First-principles data

BaGa₂SiSe₆ [P1, no. 1], temperature: 300 K by r²SCAN+rVV10 -> frequency ω at which the normalized cumulative κ_L of 100 nm grains reaches 50% 33 cm-1, frequency ω at which the normalized cumulative κ_L of 100 nm grains reaches 90% 110 cm-1
ZnMn₃F₈ [C222, no. 21], temperature: 300 K by r²SCAN+U -> frequency ω at which the normalized cumulative κ_L of 100 nm grains reaches 50% 57 cm-1, frequency ω at which the normalized cumulative κ_L of 100 nm grains reaches 90% 165 cm-1
Cu₂CdSiS₄ [I4̄2m, no. 121], temperature: 600 K by DFT (r2SCAN) -> frequency ω at which the normalized cumulative κ_L of 100 nm grains reaches 50% 42 cm-1, frequency ω at which the normalized cumulative κ_L of 100 nm grains reaches 90% 75 cm-1
Ni(VO)₂(PO₄)₂ [P2₁/c, no. 14], temperature: 600 K by r²SCAN+U -> frequency ω at which the normalized cumulative κ_L of 100 nm grains reaches 50% 83 cm-1, frequency ω at which the normalized cumulative κ_L of 100 nm grains reaches 90% 401 cm-1
ZnCoTeO₆ [P3̄1c, no. 163], temperature: 600 K by r²SCAN+U -> frequency ω at which the normalized cumulative κ_L of 100 nm grains reaches 50% 87 cm-1, frequency ω at which the normalized cumulative κ_L of 100 nm grains reaches 90% 322 cm-1
Sr2AuP [P21/m], at 600 K by r²SCAN+rVV10 -> frequency ω at which the normalized cumulative κ_L of 100 nm grains reaches 50% 37 cm-1, frequency ω at which the normalized cumulative κ_L of 100 nm grains reaches 90% 137 cm-1
AgMgGaSe₃ [Cm, no. 8], temperature: 300 K by r²SCAN+rVV10 -> frequency ω at which the normalized cumulative κ_L of 100 nm grains reaches 50% 51 cm-1, frequency ω at which the normalized cumulative κ_L of 100 nm grains reaches 90% 130 cm-1
Li5GaO4 [Pbca], at 600 K by DFT (r2SCAN) -> frequency ω at which the normalized cumulative κ_L of 100 nm grains reaches 50% 74 cm-1, frequency ω at which the normalized cumulative κ_L of 100 nm grains reaches 90% 139 cm-1
thallium(I) periodate [I4₁/a, no. 88], temperature: 300 K by DFT (r2SCAN) -> frequency ω at which the normalized cumulative κ_L of 100 nm grains reaches 50% 28 cm-1, frequency ω at which the normalized cumulative κ_L of 100 nm grains reaches 90% 134 cm-1
Cu2MgGeSe4 [I-42m], at 300 K by DFT (r2SCAN) -> frequency ω at which the normalized cumulative κ_L of 100 nm grains reaches 50% 44 cm-1, frequency ω at which the normalized cumulative κ_L of 100 nm grains reaches 90% 101 cm-1
α-sodium ferrite, temperature: 300 K by r²SCAN+U -> frequency ω at which the normalized cumulative κ_L of 100 nm grains reaches 50% 148 cm-1, frequency ω at which the normalized cumulative κ_L of 100 nm grains reaches 90% 278 cm-1
MgSiS3 [P21/m], at 300 K by r²SCAN+rVV10 -> frequency ω at which the normalized cumulative κ_L of 100 nm grains reaches 50% 82 cm-1, frequency ω at which the normalized cumulative κ_L of 100 nm grains reaches 90% 263 cm-1
CsRbAuSb [P21/m], at 300 K by r²SCAN+rVV10 -> frequency ω at which the normalized cumulative κ_L of 100 nm grains reaches 50% 22 cm-1, frequency ω at which the normalized cumulative κ_L of 100 nm grains reaches 90% 64 cm-1
τ7-Fe₂Al₃Si₃, temperature: 300 K by DFT (r2SCAN) -> frequency ω at which the normalized cumulative κ_L of 100 nm grains reaches 50% 61 cm-1, frequency ω at which the normalized cumulative κ_L of 100 nm grains reaches 90% 223 cm-1
B₂SeS₂ [I4₁md, no. 109], temperature: 600 K by DFT (r2SCAN) -> frequency ω at which the normalized cumulative κ_L of 100 nm grains reaches 50% 113 cm-1, frequency ω at which the normalized cumulative κ_L of 100 nm grains reaches 90% 294 cm-1
BiCoTeO₆ [P3̄1c, no. 163], temperature: 300 K by r²SCAN+U -> frequency ω at which the normalized cumulative κ_L of 100 nm grains reaches 50% 103 cm-1, frequency ω at which the normalized cumulative κ_L of 100 nm grains reaches 90% 318 cm-1
ZnAl₁₀O₁₆ [R3m, no. 160], temperature: 600 K by DFT (r2SCAN) -> frequency ω at which the normalized cumulative κ_L of 100 nm grains reaches 50% 132 cm-1, frequency ω at which the normalized cumulative κ_L of 100 nm grains reaches 90% 297 cm-1
tricalcium dinitride [C2/m, no. 12], temperature: 300 K by DFT (r2SCAN) -> frequency ω at which the normalized cumulative κ_L of 100 nm grains reaches 50% 97 cm-1, frequency ω at which the normalized cumulative κ_L of 100 nm grains reaches 90% 285 cm-1
In2Te2Se [Cc], at 600 K by r²SCAN+rVV10 -> frequency ω at which the normalized cumulative κ_L of 100 nm grains reaches 50% 25 cm-1, frequency ω at which the normalized cumulative κ_L of 100 nm grains reaches 90% 48 cm-1
Zn₂InSbO₆ [R3, no. 146], temperature: 600 K by DFT (r2SCAN) -> frequency ω at which the normalized cumulative κ_L of 100 nm grains reaches 50% 72 cm-1, frequency ω at which the normalized cumulative κ_L of 100 nm grains reaches 90% 233 cm-1
Cs₂Ag₂PaTe₄ [C2/m, no. 12], temperature: 300 K by r²SCAN+rVV10 -> frequency ω at which the normalized cumulative κ_L of 100 nm grains reaches 50% 26 cm-1, frequency ω at which the normalized cumulative κ_L of 100 nm grains reaches 90% 72 cm-1
NaSmCoWO₆ [P2₁, no. 4], temperature: 300 K by r²SCAN+U -> frequency ω at which the normalized cumulative κ_L of 100 nm grains reaches 50% 60 cm-1, frequency ω at which the normalized cumulative κ_L of 100 nm grains reaches 90% 186 cm-1
Cu₂Si₂AsP₃ [C2, no. 5], temperature: 300 K by DFT (r2SCAN) -> frequency ω at which the normalized cumulative κ_L of 100 nm grains reaches 50% 68 cm-1, frequency ω at which the normalized cumulative κ_L of 100 nm grains reaches 90% 152 cm-1
Ba₃LaInO₆ [R3̄c, no. 167], temperature: 300 K by DFT (r2SCAN) -> frequency ω at which the normalized cumulative κ_L of 100 nm grains reaches 50% 63 cm-1, frequency ω at which the normalized cumulative κ_L of 100 nm grains reaches 90% 210 cm-1